Calculated properties

crystal	symmetry	case	theory	result	measured
Rh$_3$Sc$_2$Ge	R$\bar{3}$m	-	DFT-r2SCAN	mass density 8.065 g/cm3; average nearest-neighbor distance ⟨d$_{NN}$⟩ 2.582 Å; cell parameter a 5.415 Å; lattice parameter c 11.46 Å; mean distance between the scandium site and the 16 closest atoms 3.070 Å	-
Hf4ZrCu	P4/mmm	-	DFT-r2SCAN	mass density 11.65 g/cm3; average nearest-neighbor distance ⟨d$_{NN}$⟩ 2.969 Å; cell parameter a 3.156 Å; lattice parameter c 12.44 Å; average distance from the Hf site to its first coordination shell 3.077 Å	-
Ag$_8$Cu	I4/mmm	-	DFT-r2SCAN	mass density 10.25 g/cm3; average nearest-neighbor distance ⟨d$_{NN}$⟩ 2.817 Å; mean distance between the copper site and the 12 closest atoms 2.835 Å	-
rock-salt InP	Fm$\bar{3}$m	(110) biaxial strain, ε = +1%	DFT-r2SCAN	mass density 5.760 g/cm3; average nearest-neighbor distance ⟨d$_{NN}$⟩ 2.752 Å; shortest center-to-vertex distance in the P coordination polyhedron 2.752 Å; first-shell P bond distance (max.) 2.775 Å; lattice strain Δd/d$_0$ of the (110) planes -0.694 %	unstrained InP (F-43m): density = 4.787 g/cm³ (300 K)
Cs2CaO2	P-3m1	-	DFT-r2SCAN	mass density 4.686 g/cm3; average nearest-neighbor distance ⟨d$_{NN}$⟩ 2.602 Å; cell parameter a 3.715 Å; lattice parameter c 10.02 Å; mean distance between the cesium site and the 3 closest atoms 2.744 Å	-
KLaSeTe	R3m	-	DFT-r2SCAN	mass density 4.473 g/cm3; average nearest-neighbor distance ⟨d$_{NN}$⟩ 3.189 Å; cell parameter a 4.566 Å; lattice parameter c 23.72 Å; mean distance between the potassium site and the 6 closest atoms 3.466 Å	-
ZnMo$_4$GeC$_2$	P$\bar{6}$m2	-	DFT-r2SCAN	mass density 8.565 g/cm3; average nearest-neighbor distance ⟨d$_{NN}$⟩ 2.264 Å; cell parameter a 3.086 Å; lattice parameter c 12.83 Å; mean distance between the molybdenum site and the 3 closest atoms 2.118 Å	-
CuAl3	C2/m	-	DFT-r2SCAN	mass density 4.084 g/cm3; average nearest-neighbor distance ⟨d$_{NN}$⟩ 2.661 Å; cell parameter a 8.994 Å; lattice parameter b 2.797 Å; lattice parameter c 4.759 Å; β angle of the conventional unit cell 101.0 °	-